Computed values

monoclinic TiGe3Si2N8 (Pm), sulfur on the nitrogen site (S_N) (site 2 of 8), 1/24 substitution by r2SCAN (remark: doubtful: it includes the strain energy of another functional's geometry) → substitution energy 2.6 eV